{"formula": "tetragonal intermetallic MoPt6Zn", "sg": "P4/mmm, No. 123", "xc": "MACE-MPA-0 (machine-learned potential)", "formation energy [eV/atom]": -0.34}
{"formula": "orthorhombic intermetallic Ta5Pt", "sg": "Cmmm, No. 65", "xc": "hybrid DFT (HSE06)", "remark": "doubtful: it includes the strain energy of another functional's geometry", "formation energy [eV/atom]": -0.28}